the Bi<sub>4</sub>Ta<sub>2</sub>O<sub>11</sub> (010) surface [P-1] was studied in r2SCAN, where its surface formation energy equals 0.6 J m⁻².